Simulation summary

rev-vdW-DF2 run on reaction 2 WOCl4(g) + 3/2 Si2H6(g) → W(s) + WO2Cl2(g) + 3 SiCl2(g) + 9/2 H2(g) (remark: this method missed its lab check, putting depositions too far uphill) finished: ΔE_elec of reaction = 1.12 eV, Gibbs free energy of reaction at 200 °C and 1 bar partial pressure of each gas = -2.37 eV, Gibbs free energy of reaction at 300 °C and 1 bar partial pressure of each gas = -3.03 eV, Gibbs free energy of reaction at 400 °C and 1 bar partial pressure of each gas = -3.68 eV
optB88-vdW//rev-vdW-DF2 run on reaction of RuO4(g) with 4/3 SiH4(g) to give Ru(s), 4/3 SiO(g) and 8/3 H2O(g) (remark: this method missed its lab check, putting depositions too far uphill) finished: ΔE_elec of reaction = -4.45 eV, Gibbs free energy of reaction at 200 °C and 1 bar partial pressure of each gas = -5.36 eV, Gibbs free energy of reaction at 300 °C and 1 bar partial pressure of each gas = -5.63 eV, Gibbs free energy of reaction at 400 °C and 1 bar partial pressure of each gas = -5.89 eV
optB88-vdW//rev-vdW-DF2 run on reaction Rh(hfac)(CO)2(g) + 1/4 CH3OH(g) → Rh(s) + Hhfac(g) + 9/4 CO(g), Hhfac: hexafluoroacetylacetone (enol), hfac: hexafluoroacetylacetonate (remark: this method missed its lab check, putting depositions too far uphill) finished: ΔE_elec of reaction = 1.60 eV, Gibbs free energy of reaction at 200 °C and 1 bar partial pressure of each gas = 0.03 eV, Gibbs free energy of reaction at 300 °C and 1 bar partial pressure of each gas = -0.27 eV, Gibbs free energy of reaction at 400 °C and 1 bar partial pressure of each gas = -0.56 eV
rev-vdW-DF2 run on reaction Ti(N(CH3)2)2Cl2(g) + 4 SiH4(g) → TiSi2(s) + 2 CH3NCH2(g) + 2 SiH3Cl(g) + 6 H2(g) (remark: this method missed its lab check, putting depositions too far uphill) finished: ΔE_elec of reaction = 2.58 eV, Gibbs free energy of reaction at 200 °C and 1 bar partial pressure of each gas = -0.75 eV, Gibbs free energy of reaction at 300 °C and 1 bar partial pressure of each gas = -1.34 eV, Gibbs free energy of reaction at 400 °C and 1 bar partial pressure of each gas = -1.95 eV
RPBE//rev-vdW-DF2 run on the reaction 2 MoCl4(g) + 8/3 (CH3)3CNH2(g) → Mo2N(s) + 8/3 CH3C(CH2)CH3(g) + 5/6 N2(g) + 8 HCl(g) (remark: this method missed its lab check, putting depositions too far uphill) finished: ΔE_elec of reaction = 4.02 eV, Gibbs free energy of reaction at 200 °C and 1 bar partial pressure of each gas = -1.36 eV, Gibbs free energy of reaction at 300 °C and 1 bar partial pressure of each gas = -2.27 eV, Gibbs free energy of reaction at 400 °C and 1 bar partial pressure of each gas = -3.19 eV
optB88-vdW//rev-vdW-DF2 run on reaction CoCp(CO)2(g) + 2 SiH3N(CH3)2(g) → CoSi2(s) + CpH(g) + 2 HN(CH3)2(g) + 2 CO(g) + 3/2 H2(g) (remark: this method missed its lab check, putting depositions too far uphill) finished: ΔE_elec of reaction = 0.81 eV, Gibbs free energy of reaction at 200 °C and 1 bar partial pressure of each gas = -1.27 eV, Gibbs free energy of reaction at 300 °C and 1 bar partial pressure of each gas = -1.70 eV, Gibbs free energy of reaction at 400 °C and 1 bar partial pressure of each gas = -2.13 eV
optB88-vdW//rev-vdW-DF2 run on reaction Pt(CH3)2(cod)(g) + 10 N2H4(g) → Pt(s) + 10 HCN(g) + 9 H2(g) + 10 NH3(g), cod: 1,5-cyclooctadiene (remark: this method missed its lab check, putting depositions too far uphill) finished: ΔE_elec of reaction = 2.27 eV, Gibbs free energy of reaction at 200 °C and 1 bar partial pressure of each gas = -13.20 eV, Gibbs free energy of reaction at 300 °C and 1 bar partial pressure of each gas = -15.79 eV, Gibbs free energy of reaction at 400 °C and 1 bar partial pressure of each gas = -18.42 eV
r2SCAN+rVV10//rev-vdW-DF2 run on the reaction CoCp(CO)2(g) + 12 N2O(g) → Co(s) + 7 CO2(g) + 5/2 H2(g) + 12 N2(g) (remark: this method missed its lab check, putting depositions too far uphill) finished: ΔE_elec of reaction = -29.72 eV, Gibbs free energy of reaction at 200 °C and 1 bar partial pressure of each gas = -36.22 eV, Gibbs free energy of reaction at 300 °C and 1 bar partial pressure of each gas = -37.38 eV, Gibbs free energy of reaction at 400 °C and 1 bar partial pressure of each gas = -38.57 eV